PuNi5 in P6/mmm by r2SCAN -> reflectance (450 nm) 60 %, reflectance (550 nm) 66 %, reflectance (633 nm) 63 %, reflectance (650 nm) 62 %
Y3Zr2TaN6 in C2/m by r2SCAN -> electrons per atom (filled shells, N 2p) 4.1, band centre from the Fermi level (filled shells, N 2p) -4.78 eV
YNiC2 in Amm2 by r2SCAN -> resistivity times mean free path along worst axis 61.2 ×10⁻¹⁶ Ω m²
calcite CaCO3 by HSE06 -> theoretical band gap 7.1 eV